Compound; System; Theory; Separation of the outermost nuclei along the surface normal [Å]; Average outward relaxation of the first-neighbor shell around the defect [Å]; Largest host-atom relaxation distance [Å]
Pt2Se3Te; neutral tellurium on the selenium site (TeSe) (site 1 of 3) in a sheet, 24-atom supercell; DFT (PBE); 9.245; -0.024; 0.100